We ran r2SCAN+rVV10 on the reaction Si3H8(g) + H* → SiH3* + Si2H6(g) (exchange with a surface group; the molecule's Si atom gives one of its own H atoms to the leaving group, and takes the surface's) at a surface Ge atom next to Ge on hydrogen-covered silicon (001) 2×1 surface (A = 2.36 nm² per surface cell) (remark: not checked against measurements) and found that its adsorption energy prior to reaction, negative for binding is -0.43 eV, its overall reaction energy, from separated reactants to separated products is -0.35 eV, its reaction energy excluding product desorption (separated reactants to adsorbed products) is -0.59 eV and its energy needed to release the adsorbed product into the gas phase is 0.24 eV. When the gas-phase reaction BMe3 + HF → BMe2F + CH4 is calculated with ωB97M-V//PBE0-D3(BJ) (remark: not checked against measurements; the barrier from the reactants' complex may be much higher), the one-step enthalpic barrier at 298 K, measured from the isolated reactants is 71.7 kJ/mol, the one-step Gibbs free energy barrier at 298 K and 1 bar relative to the separated reactants is 118 kJ/mol, the one-step Gibbs free energy barrier at 500 K and 1 bar relative to the separated reactants is 147 kJ/mol and the one-step Gibbs free energy barrier at 700 K and 1 bar relative to the separated reactants is 176 kJ/mol. When gaseous MoO2Cl2(NHMe2) (name: dichloro(dimethylamine)dioxomolybdenum) is calculated with B2GP-PLYP-D3(BJ)//ωB97X-D3(BJ) (remark: not checked against measurements), the adiabatic ionisation energy (cation relaxes to weakly associated fragments) is 8.66 eV, the EA (vertical) is 1.25 eV, the EA_adiab is 1.91 eV and the vertical electron detachment energy of the anion is 2.11 eV. We ran LAK on hexagonal Hf₄Al₃ in P6/mmm (crystal structure from r2SCAN) and found that its ρλ along the a axis at constant λ is 41.9 ×10⁻¹⁶ Ω m², its (ρ₀λ)_c, constant mean free path is 12.6 ×10⁻¹⁶ Ω m² and its constant-mean-free-path ρλ (harmonic mean over the three principal axes) is 23.6 ×10⁻¹⁶ Ω m². We ran ωB97M-V//PBE0-D3(BJ) on the gas-phase reaction SiCl → Si + Cl and found that its bond strength as the dissociation enthalpy at T = 298 K is 434.1 kJ/mol, its free energy change ΔG for the reaction at 298 K, 1 bar is 406 kJ/mol, its free energy change ΔG for the reaction at 500 K, 1 bar is 386 kJ/mol and its free energy change ΔG for the reaction at 700 K, 1 bar is 366 kJ/mol. We ran r²SCAN on Se on Si's site next to a vacancy of Si in diamond cubic Si in Fd-3m (net spin 2 μB at charge 0 and 1 μB at charge -1) (remark: the spin is unsure; one charge would lose its carrier to a band) and found that its generalised configuration coordinate offset ΔQ between the 0 and -1 charge states is 2.07 amu^½ Å and its maximum atomic displacement between charge states 0 and -1 is 0.18 Å. When gaseous ReO2(OH) (name: hydroxodioxorhenium) is calculated with ωB97X-D3(BJ), the q_Hirshfeld(Re) is 0.62 e, the Hirshfeld charge on each terminal O atom bonded to the central Re is -0.29 e and the net Hirshfeld charge of the hydroxide ligand is -0.06 e. We ran HSE06 on r2SCAN+rVV10 geometries on HfO₂ (polar orthorhombic Pca2₁) doped with Al on 6.25% of the cation sublattice and charge-balanced by vacancies on 1.56% of O sites ((001) film, εxx = εyy = -1%, single SQS cell (Hf₃₀Al₂O₆₃)) (remark: not checked against measurements) and found that its calculated band-gap energy (counting any defect levels) is 5.44 eV. We ran HSE06-D3(BJ)//r2SCAN+rVV10 on the reaction Al* + 3 F* + Si(CH3)3(OCH3)(g) → Al vacancy + AlF2(OCH3)(g) + SiF(CH3)3(g) at a top Al atom (originally bonded to 3 O and 3 F) on fluorinated α-Al₂O₃(0001) with 15.3 F/nm² (surface area of 1.37 nm² per cell) (remark: r2SCAN+rVV10 missed its lab check on which materials etch) and found that its energy change of the overall reaction per etched atom is 4.55 eV. We ran rev-vdW-DF2 on SiI₂OCH₃ on Si-terminated NbSi₂(10-12) (remark: this method missed its lab check; some starts fell apart, so it may be short-lived) and found that its formation energy relative to CH₄(g), H₂O(g), SiH₄(g), HI(g) and H₂(g) is -2.62 eV. We ran LAK + Landauer transport on interstitial-site O at the 86° asymmetric boundary joining (8 -9 1 5) and (4 -3 -1 -15) grain surfaces in Ru (hcp) (MLIP stability rank 3/143 (rank 1 most stable), solute coverage 0.97 atoms/nm²) (remark: the same calculation in r2SCAN missed its lab check on pure metals' clean boundaries) and found that its segregation-induced change in GB specific resistance is 0.015 fΩ m², its Sharvin-corrected specific resistance is 0.837 fΩ m², its electron reflection coefficient R (mean), (8 -9 1 5) side incidence is 55.0 %, its electron reflection coefficient R (mean), (4 -3 -1 -15) side incidence is 60.8 % and its Landauer conductance per unit area is 0.6922 ×10¹⁵ S/m². We ran r2SCAN+rVV10 on MeCHO adsorbed on dried amorphous SiO2, with strained, exposed Si and 1.4 free OH per nm² (coverage 0.69 per nm², intact) (remark: one small patch, and a learned potential made the glass; the surface is metastable, as it has a lower form; at best metastable, as a reacted form is lower in r2SCAN+rVV10) and found that its deformation energy of the substrate is 0.89 eV, its adsorbate distortion energy is 0.11 eV, its interaction energy of the deformed adsorbate and surface is -2.25 eV and its Ec^nl contribution to E_ads is -0.22 eV. When the gas-phase reaction MgH2 → MgH + H is calculated with PBE0-D3(BJ), the Mg-H bond length to the leaving ligand in the reactant is 1.705 Å, the summed Wiberg-Mayer bond order to the departing ligand is 0.50, the relaxed bond force constant k_relaxed for the bond that dissociates is 149 N/m, the q_Bader(leaving ligand) in the reactant is -0.77 e and the ΔE_elec for dissociation into unrelaxed fragments is 286 kJ/mol. We ran ωB97X-D3(BJ) on gaseous OsO3F2⁻ (doublet, anion of: difluorotrioxoosmium) and found that its maximum Hirshfeld atomic spin population for O is 0.32 and its Hirshfeld spin population on each F atom is 0.01. We ran PBE0-D3(BJ)//ωB97X-D3(BJ) on gaseous CHFClI (name: chlorofluoroiodomethane) (remark: not checked against measurements) and found that its adiabatic electron affinity (anion is a weakly bound complex of fragments) is 1.40 eV. We ran r2SCAN+rVV10 on orthorhombic Pca2_1 Hf₀.₅Zr₀.₅O₂ with Ga and Sc on 6.25% and 6.25% of the cation sites and compensating V_O on 3.12% of the O sites (σ = 0, Hf₁₄Zr₁₄Ga₂Sc₂O₆₂ SQS (one configuration), homogeneous P reversal through P4_2/nmc) (remark: a more distorted form of the stress-free polar phase is lower; includes an atom's hop to another site) and found that its transition-state volume per cation is 33.50 Å^3 and its calculated band-gap energy (at the transition state) is 4.16 eV. When a vacuum-separated ZrO₂ (111) slab containing 3 cation planes and constructed from the non-centrosymmetric orthorhombic structure (space group Pca2_1) (P ∥ c, 4 × (O → 2 F) per face, 46 Å² cell) is calculated with r2SCAN on r2SCAN+rVV10 geometries (remark: not checked against measurements), the parent-crystal ΔE vs. bulk monoclinic (P21/c) is 50.0 meV per cation. When Ti in place of one Nb atom 2.2 Å below the Nb(110) surface is calculated with r2SCAN+rVV10 on rescaled rev-vdW-DF2 geometries (remark: the same calculation in rev-vdW-DF2 missed its lab check on pure metals), the Ti-for-Nb substitution energy vs. solid titanium and niobium is 0.03 eV and the energy of segregation from the corresponding site 4.6 Å deep to this site (negative if favorable) is -0.04 eV. When O₂ on the mixed cobalt/silicon-terminated CoSi (100) surface is calculated with rev-vdW-DF2 (remark: this method missed its lab check; some starts fell apart, so it may be short-lived), the energy of adsorption (negative = exothermic) is -2.32 eV and the energy of formation from H₂O(g) and H₂(g) is 2.53 eV. When orthorhombic RuSb in Pnma ((101) single crystal, transport along [010], fully diffuse surface scattering (p = 0)) is calculated with r2SCAN + a Boltzmann size-effect model (remark: not checked against measurements; its bulk resistivity comes from a calculation that missed its lab check), the line resistivity at 295 K (5 nm CD, aspect ratio 1) is 47.2 μΩ-cm, the line resistivity at 295 K (10 nm CD, aspect ratio 1) is 41.1 μΩ-cm and the line resistivity at 295 K (20 nm CD, aspect ratio 1) is 38.2 μΩ-cm. When the gas-phase dissociative ionization e⁻ + Mg(OH)(OEt) → Mg(OH) + OEt⁺ (rearranged) + 2 e⁻ is calculated with r2SCAN-D4//ωB97X-D3(BJ) (remark: not checked against measurements), the thermochemical threshold at 0 K is 10.18 eV. We ran a collision-limit estimate on ωB97M-V//PBE0-D3(BJ) on the gas-phase reaction PF3 → PF2 + F (remark: not checked against measurements) and found that its maximum possible log10 k∞ at 200 °C, k∞ in s⁻¹ is -42.9, its maximum possible log10 k∞ at 300 °C, k∞ in s⁻¹ is -32.3 and its maximum possible log10 k∞ at 400 °C, k∞ in s⁻¹ is -24.9. When the reaction N-H* + InMe3 → N-InMe2* + CH4 (first ligand exchange) on β-Si3N4(0001) with 6.0 NH2 and 6.0 NH per nm² (1.50 nm² cell) is calculated with transition-state theory on ωB97M-V//r2SCAN+rVV10 (remark: r2SCAN+rVV10 missed its lab check on barriers), the log k (base 10, s⁻¹) referenced to the adsorbed state, T = 300 °C is 0.4 and the log k (base 10, s⁻¹) referenced to the adsorbed state, T = 400 °C is 2.3. We ran ωB97M-V without VV10//ωB97X-D3(BJ) on gaseous HNCO (name: isocyanic acid) and found that its dipole moment is 2.08 D and its mean static electronic polarizability ⟨α⟩ is 3.40 Å^3. When the gas-phase dissociation MoF5(SMe) → MoF5 + SMe is calculated with r2SCAN-D4//ωB97X-D3(BJ) (remark: not checked against measurements), the BDE at 0 K is 1.73 eV. We ran B2GP-PLYP-D3(BJ)//ωB97X-D3(BJ) on the gas-phase dissociation W(C6H6)(CO)2 → W(C6H6)(CO) + CO (remark: not checked against measurements) and found that its BDE at 0 K is 2.56 eV. We ran r²SCAN on rock salt Zn0.67Mg0.33O with Sr on 8.33% of the cation sites (stress-free, one quasi-random Zn28Mg16Sr4O48 cell) (remark: not checked against measurements) and found that its cell length a is 4.340 Å. We ran RPBE on r2SCAN+rVV10 geometries on Ir adatom on a free-standing 1T-PtS₂ monolayer containing a single top-layer S vacancy (remark: not checked against measurements; from below, a trap on the path costs more to leave) and found that its out-of-plane diffusion barrier across the sheet from the top side, from the landing site is 2.10 eV and its Ea for penetration of the sheet from below, from the landing site is 0.96 eV. We ran ωB97M(2)//PBE0-D3(BJ) on the gas-phase reaction ReCp(CO)2(OH2) → ReCp(CO)(OH2) + CO (remark: not checked against measurements) and found that its bond strength as the dissociation enthalpy at T = 298 K is 257.7 kJ/mol. When a Ga atom (neighbours O at 1.84, 1.87 and 1.98 Å; nearest metal Ga at 2.86 Å; 1.95 Å from the defect) with the most spin in its sphere at an O vacancy holding one H (charge 0; as H on metal; the missing O was bonded to 2 Ga and 1 Zn; nearest metals Ga at 1.6 Å, Ga at 2.0 Å, Zn at 2.2 Å, Ga at 3.3 Å and Ga at 3.5 Å) in amorphous Ga-Zn oxide (Ga:Zn = 1:1) is calculated with LAK on r2SCAN geometries (remark: a learned potential made the glass; it may ionize in a larger cell; this form is never the stable one in HSE06), the Ns↑ − Ns↓ in the atom's PAW sphere is 0.191 electrons, the spin-up minus spin-down p occupancy of the atom's PAW sphere is 0.118 electrons and the d-projected spin population within the atomic PAW sphere is -0.002 electrons. We ran optB88-vdW//r2SCAN+rVV10 on the reaction HfCl4 → HfCl3* + Cl* at a full inhibitor layer of butanethiol (bound by BuSH → C4H9S* + H*; 2.5 per nm²) on clean (100)-oriented TiC surface (A = 1.21 nm² per cell) (remark: not checked against measurements) and found that its reaction energy from the separated reactants to the adsorbed products is -1.87 eV. When the reaction MoCp(CO)2(NO)* → Mo(CO)2(NO)* + (Cp)* on Mo(110) is calculated with rev-vdW-DF2 (remark: it probably has a faster way to split; DFT didn't follow the whole path), the Mo-C separation at the saddle point for the dissociating bond is 2.32 Å, the magnitude of the imaginary frequency at the transition state in the rigid-slab approximation is 48 cm^-1, the net charge on the adsorbate at the saddle point (Bader partitioning) is -2.87 e and the zero-point energy correction to the forward activation energy is -0.12 eV.